Computed values

Formula & Symmetry & Theory & ρλ product along the least favorable axis [×10⁻¹⁶ Ω m²] \\
\hline
DyPd2Ge & Pnma & r2SCAN & 49.2 \\
hexagonal Zr$_3$Ni$_2$RhAl$_3$ & P$\bar{6}$2m & r2SCAN & 38.9 \\